We ran r2SCAN on a Zn atom (with a share of the trapped electrons; neighbours O at 1.94, 2.04 and 2.42 Å; nearest metal Ga at 2.49 Å; 1.68 Å from the defect) at an O vacancy (charge 0; the missing O was bonded to 1 Ga and 2 Zn; nearest metals Zn at 1.7 Å, Ga at 1.9 Å, Zn at 2.5 Å, Zn at 3.3 Å and Ga at 3.8 Å) in reduced-density amorphous InGaZnO$_4$ (ρ = 5.53 g cm⁻³) (remark: a learned potential made the glass; it may ionize in a larger cell) and found that its gain of s electrons in the atom's sphere (relative to the same atom without the defect) is 0.05.

When a C atom (in C4H10AlO4; bonded to 3 H and Al) of the adsorbed product of the step O-AlMe(OiPr)* + O3 → O-AlMe(OCMe2-OOOH)* (earlier: AlMe2(OiPr) monomer binds at O-H and loses Me as CH4) on α-cristobalite SiO$_2$(101) with 4.9 Q³ silanols/nm² (coverage 0.61 per nm²) is calculated with PBEsol ΔSCF on r²SCAN+rVV10 geometries (remark: not checked against measurements; the product may have lower forms), the core-level C 1s binding-energy shift (relative to C bonded to 3 H and Al in gaseous AlMe2(OiPr)) is -0.62 eV.